Simulation summary

tin sesquiselenide in R-3m, sheet, 1 layer | LDA | vacuum work function: 5.29 eV
β-MoNi4, (101)-oriented surface, 8.9 Å film | HSE06 | vacuum work function: 4.70 eV
Pt4Pd3Sb in I4/mmm, (100)-oriented surface, 4.0 Å film | HSE12s | vacuum work function: 5.29 eV
V2Rh3 in Immm, (001)-oriented surface, 13.7 Å film | r2SCAN+SOC | vacuum work function: 4.21 eV
HfPd2Cu, (100) film, about 8 Å thick ({110} on the underlying tetragonal axes), with Li for the outermost Cu | r²SCAN | vacuum work function: 3.93 eV
YAuCuIn in F-43m, (110)-oriented surface, 9.5 Å film | r2SCAN+SOC | vacuum work function: 3.88 eV
RuCoGa2 in Fm-3m, (110)-oriented surface, 10.3 Å film | PBEsol | vacuum work function: 4.87 eV
V11Co in Immm, (001) surface, 18.4 Å film | PBEsol | vacuum work function: 4.86 eV
CoAl5 in P-3m1, (10-10)-oriented surface, 7.3 Å film | HSE06 | vacuum work function: 4.20 eV
RuFe2Al3 in P4/mmm, (110)-oriented surface, 8.2 Å film | r²SCAN (remark: doubtful) | vacuum work function: 4.70 eV
YHfPt4Ga2 in P-6m2, (11-20)-oriented surface, 8.6 Å film | HSE06 | vacuum work function: 4.28 eV
GdPt2In, (10-10) film, about 8 Å thick | PBEsol | vacuum work function: 3.89 eV
Rh3Sn in Pm-3m, (111) surface, 11.3 Å film | rev-vdW-DF2 | vacuum work function: 4.94 eV
Ca2In2Bi3 in C2/m, (110)-oriented surface, 8.7 Å film | PBEsol | vacuum work function: 3.50 eV
chromium diarsenide in Cmc21, (010)-oriented surface, 22.7 Å film | BLYP+U | vacuum work function: 4.88 eV
La3PdZn, (110) film, about 10 Å thick (on the ordered crystal's own axes) | vdW-DF-C09 | vacuum work function: 2.24 eV